DFT results

Task: estimate the DFT (r2SCAN) result for a (210) slab of InSr2Ge3 (Pnma).
Answer: work function 3.64 eV

Q: What does DFT (r2SCAN) give for a (113) slab of W2Ta (Fmmm)?
A: The work function is 4.78 eV.

Q: What does DFT (r2SCAN) give for a (11-20) slab of Al3FeLu2 (R-3m)?
A: The work function is 4.04 eV.

Task: estimate the DFT (r2SCAN) result for a (112) slab of tetragonal Cr5Si3.
Answer: work function 4.08 eV

Task: estimate the DFT (r2SCAN) result for a (001) slab of Pt5TiSb (P4/mmm).
Answer: work function 4.94 eV

Q: What does DFT (r2SCAN) give for a (201) slab of Nd2LiSi2 (P4/mbm)?
A: The work function is 3.43 eV.

Task: estimate the DFT (r2SCAN) result for a (121) slab of AlHo2Si2 (Immm).
Answer: work function 3.50 eV

Task: estimate the DFT (r2SCAN) result for a (221) slab of ordered V3Ge0.5Si0.5 (Pm-3).
Answer: work function 4.07 eV

Task: estimate the DFT (r2SCAN) result for a (100) slab of AlNi9La2 (Cmmm).
Answer: work function 3.64 eV

Task: estimate the DFT (r2SCAN) result for a (010) slab of Al2Pd13 (C2/m).
Answer: work function 4.91 eV

Q: What does r²SCAN+rVV10 give for the (110) surface of VMo2O6 (P42/mnm)?
A: The work function is 5.15 eV.

Task: estimate the DFT (r2SCAN) result for a (001) slab of Co2VB4 (Immm) (spin polarization neglected).
Answer: work function 5.12 eV

Task: estimate the DFT (r2SCAN) result for a (001) slab of AuPd2La (Pmma).
Answer: work function 3.83 eV

Task: estimate the DFT (r2SCAN) result for a (111) slab of Ti3ScN (Pm-3m).
Answer: work function 4.02 eV

Q: What does DFT (r2SCAN) give for the (123) surface of Sr3Mg2In9 (Immm)?
A: The work function is 3.72 eV.

Task: estimate the DFT (r2SCAN) result for the (010) surface of K2MnO4 (Pnma).
Answer: work function 4.70 eV